* NbCrSi [P-62m, No. 189]: r²SCAN energy of formation -0.46 eV/atom
* BaSi7P10 [P1, No. 1]: r²SCAN energy of formation -0.37 eV/atom
* Mn6AlSi [C2/m, No. 12]: r²SCAN energy of formation -0.20 eV/atom
* BiRhTe [P2_13, No. 198]: r2SCAN+rVV10 energy of formation -0.43 eV/atom
* Co3MnO8 [P6_3mc, No. 186]: HSE energy of formation -1.00 eV/atom
* ScMnPt2 [Pmmm, No. 47]: r²SCAN energy of formation -1.02 eV/atom
* La2MoO6 [I-42m]: HSE energy of formation -2.94 eV/atom
* BaSr2Sn3O9 [C2, No. 5]: HSE energy of formation -2.26 eV/atom
* PdSe [R-3m, No. 166]: r2SCAN+rVV10 energy of formation -0.24 eV/atom
* MgZn3S4 [I-42m, No. 121]: r²SCAN energy of formation -1.14 eV/atom
* Mg6NiO8 [Fm-3m, No. 225]: r²SCAN energy of formation -2.60 eV/atom
* Ru3Al2Ge4 [Cmcm]: r²SCAN energy of formation -0.33 eV/atom